{"formula": "Co(CH2CHCH2)(CO)3 + SiCl4 → CoCl(CO)3 + SiCl3CH2CHCH2 ligand-exchange transition state in the gas phase", "case": "reaction path with spin multiplicity 3, step 1 of 2", "xc": "ωB97X-D3(BJ)", "magnitude of the imaginary vibrational frequency [cm-1]": 231, "sum of Hirshfeld atomic charges Σq over the fragment from reactant 1 [e]": 0.07, "net spin population on the first reactant fragment": 1.91}
{"formula": "the transition state of the gas-phase ligand exchange Sn(N(CH3)2)4 + Zn(C2H5)2 → Sn(N(CH3)2)3(C2H5) + Zn(N(CH3)2)(C2H5)", "case": "singlet path", "xc": "ωB97X-D3(BJ)", "magnitude of the imaginary vibrational frequency [cm-1]": 98, "additional inter-reactant N–Zn bond distance [Å]": 2.22, "Mayer bond order (MBO) of the additional N–Zn bond linking the reactants": 0.31, "sum of Hirshfeld atomic charges Σq over the fragment from reactant 1 [e]": 0.08}
{"formula": "the transition state of the gas-phase oxidative addition Ir(acac)(CO)2 + GeH4 → IrH(GeH3)(acac)(CO)2", "case": "singlet path; acac: acetylacetonate", "xc": "ωB97X-D3(BJ)", "magnitude of the imaginary vibrational frequency [cm-1]": 177, "sum of Hirshfeld atomic charges Σq over the fragment from reactant 1 [e]": -0.02}
{"formula": "the transition state of the gas-phase protolysis SiCl(CH3)2(N(CH3)2) + HCl → SiCl2(CH3)(N(CH3)2) + CH4", "case": "singlet path", "xc": "ωB97X-D3(BJ)", "magnitude of the imaginary vibrational frequency [cm-1]": 351, "additional inter-reactant Si–H bond distance [Å]": 1.85, "Mayer bond order (MBO) of the additional Si–H bond linking the reactants": 0.15, "sum of Hirshfeld atomic charges Σq over the fragment from reactant 1 [e]": 0.31}
{"formula": "transition state of the gas-phase abstraction Cu(hfac)(cod) + H → Cu(cyclo[CH2CH2CHCHCH2CHCHCH])(hfac) + H2", "case": "doublet path; cod: 1,5-cyclooctadiene, hfac: hexafluoroacetylacetonate", "xc": "ωB97X-D3(BJ)", "magnitude of the imaginary vibrational frequency [cm-1]": 1434, "sum of Hirshfeld atomic charges Σq over the fragment from reactant 1 [e]": 0.02, "net spin population on the first reactant fragment": 0.49}
{"formula": "transition state for gas-phase oxidative addition of CH4 to NiCl2 to give NiH(CH3)Cl2", "case": "triplet channel", "xc": "ωB97X-D3(BJ)", "magnitude of the imaginary vibrational frequency [cm-1]": 242, "sum of Hirshfeld atomic charges Σq over the fragment from reactant 1 [e]": -0.17, "net spin population on the first reactant fragment": 1.41}
{"formula": "TS1 (ZrF3-OZr(OH)3 + H3PO4, Zr–O cleavage, ZrO2 cluster model, aq.)", "case": "3 further explicit waters, etchant at 1 mol/L, a path on which the metal first binds the new group; at this point: Zr-O forms", "xc": "B3LYP-D4/C-PCM", "magnitude of the imaginary vibrational frequency [cm-1]": 61, "angle of the bond being formed to the leaving-group bond [°]": 70}
{"formula": "SiH3Br + AlH3 → SiH4 + AlH2Br ligand-exchange transition state in the gas phase", "case": "singlet PES", "xc": "ωB97X-D3(BJ)", "magnitude of the imaginary vibrational frequency [cm-1]": 243, "additional inter-reactant Si–Al bond distance [Å]": 2.96, "Mayer bond order (MBO) of the additional Si–Al bond linking the reactants": 0.19, "sum of Hirshfeld atomic charges Σq over the fragment from reactant 1 [e]": 0.06}
{"formula": "activated complex in the gas-phase abstraction reaction of SiH3N(CH3)2 with atomic oxygen that yields SiH3N(CH2)(CH3) and OH", "case": "triplet channel", "xc": "ωB97X-D3(BJ)", "magnitude of the imaginary vibrational frequency [cm-1]": 222, "sum of Hirshfeld atomic charges Σq over the fragment from reactant 1 [e]": 0.12, "net spin population on the first reactant fragment": 0.33}
{"formula": "MoF5 + SiH(CH3)3 → MoHF4 + SiF(CH3)3 ligand-exchange transition state in the gas phase", "case": "S = 1/2 pathway", "xc": "ωB97X-V", "magnitude of the imaginary vibrational frequency [cm-1]": 203, "additional inter-reactant Mo–Si bond distance [Å]": 3.08, "Mayer bond order (MBO) of the additional Mo–Si bond linking the reactants": 0.20, "sum of Hirshfeld atomic charges Σq over the fragment from reactant 1 [e]": -0.19, "net spin population on the first reactant fragment": 1.00}
{"formula": "transition state for conversion of Ta(NH2)2I3 and NH3 into Ta(NH2)3I2 and HI by homogeneous vapor-phase protonolysis", "case": "singlet PES", "xc": "ωB97X-D3(BJ)", "magnitude of the imaginary vibrational frequency [cm-1]": 403, "sum of Hirshfeld atomic charges Σq over the fragment from reactant 1 [e]": -0.02}
{"formula": "transition state for conversion of Ta(CH3O)3Cl2 and CH3OH into Ta(CH3O)4Cl and HCl by homogeneous vapor-phase protonolysis", "case": "singlet PES", "xc": "ωB97X-D3(BJ)", "magnitude of the imaginary vibrational frequency [cm-1]": 91, "sum of Hirshfeld atomic charges Σq over the fragment from reactant 1 [e]": 0.03}